Formula, Space group, System, Functional, Remark, Result
V6PtMg, #200, -, r2SCAN+D3(BJ), "doubtful: the average over energy may be far from the value at the Fermi level itself, and can even change the other way", density of states within about 0.2 eV of the Fermi energy 1.105 states/eV per atom
TiAl3-type VPt3, -, ε_biax = +3% in the (100) plane, MACE-MPA-0 (machine-learned potential), -, lowest optical phonon frequency at Γ (imaginary shown as negative) 82.20 cm⁻¹
Ta4CuAg2, #65, -, PET-OMat-S (machine-learned potential), without LO-TO splitting, highest-frequency Γ mode without LO–TO splitting 310 cm⁻¹
Sr3Bi2O4Te2, #166, -, HSE06+D3(BJ), -, θ_D^el 247.1 K
Zr2Co, #140, -, MS1, -, density of states within about 0.4 eV of the Fermi energy 1.042 states/eV per atom
Zn2PtAg, #47, -, HISS, -, calculated band gap 0.00 eV
MgLuCuP2, #156, -, PET-MAD-S 1.6 (machine-learned potential), without LO-TO splitting, highest-frequency Γ mode without LO–TO splitting 361 cm⁻¹
NaCa3Zn2, #99, -, r2SCAN, -, lowest optical phonon frequency at Γ (imaginary shown as negative) 49.59 cm⁻¹
BaPt5, P6/mmm, -, PBEsol, -, formation energy from the elements -0.47 eV per atom
Nb3VO10, #6, -, rVV10, -, formation energy from the elements -2.68 eV per atom
ordered Zn0.5Hg0.5S0.5Se0.5, #9, -, r2SCAN, -, orientationally averaged effective hole mass (harmonic average) 0.183 m₀; highest Γ-point phonon frequency of the simulation cell 304.5 cm⁻¹; ΔH_mix relative to Hg2SSe (I-42d) and Zn2SSe (I-42d) 5.977 meV per atom
LiGaSbH, #156, -, SevenNet-l3i5+D3(BJ) (machine-learned potential), -, formation energy from the elements -0.15 eV per atom
Sc2Se2Te, R-3m, -, LDA, -, orientationally averaged effective hole mass (harmonic average) 0.233 m₀; Voigt–Reuss–Hill shear modulus 19.61 GPa; isotropic Young's modulus in the Voigt–Reuss–Hill (VRH) scheme 49.77 GPa; C11 97.63 GPa; C12 25.91 GPa
Ti2Ag4Ni2B, #139, -, SevenNet-l3i5 (machine-learned potential), -, V/N 15.0 Å³ per atom
HgZn3SSe3, P3m1, -, MACE-MPA-0 (machine-learned potential), -, "C44 16.67 GPa; Voigt-Reuss-Hill Poisson ratio ν_VRH 0.331; speed of sound (longitudinal, polycrystalline) 3.771 km s⁻¹; polycrystalline shear wave velocity 1.894 km s⁻¹; θ_D^el 218.0 K"
CuMoO4-III, P-1, -, PET-OMat-S (machine-learned potential), not the ground state, lowest optical phonon frequency at Γ (imaginary shown as negative) 94.74 cm⁻¹